{"compound": "Br2Li4O", "space_group": "I4/mmm", "system": "uniaxially strained by +2.25% along [110]", "method": "PBEsol", "energy relative to the unstrained structure [meV atom⁻¹]": 1.501, "tension-positive uniaxial stress [GPa]": 1.439}
{"compound": "Bi2OTe2", "space_group": "Cmc21", "method": "PBEsol", "lowest zone-center optical phonon frequency (negative if imaginary) [cm⁻¹]": 27.39}
{"compound": "Al2PtRh", "space_group": "Fm-3m", "method": "PET-OMAD-S (machine-learned potential)", "remark": "doubtful: the cell is unstable against strain in DFT", "single-crystal elastic constant C11 [GPa]": 114.5, "single-crystal elastic constant C12 [GPa]": 230.8, "single-crystal elastic constant C44 [GPa]": 100.8}
{"compound": "AgGaV", "space_group": "P4/nmm", "method": "PBEsol", "bulk modulus B0 [GPa]": 137}
{"compound": "TiNi5", "space_group": "Cmmm", "method": "HSE06", "ΔEf [eV/atom]": -0.17}
{"compound": "GeIr2Pb", "space_group": "P-6m2", "method": "r²SCAN+SOC", "remark": "doubtful", "mean density of states in a window of roughly ±0.4 eV centred on EF [states/eV per atom]": 0.450}
{"compound": "Ga2S4Zn", "space_group": "I-42m", "method": "PET-OMat-S+D3(BJ) (machine-learned potential)", "Γ-point frequency of the computational cell's topmost phonon branch [cm⁻¹]": 362.8}
{"compound": "N2NbTi2W", "space_group": "P4mm", "method": "PBEsol", "bulk modulus B0 [GPa]": 233}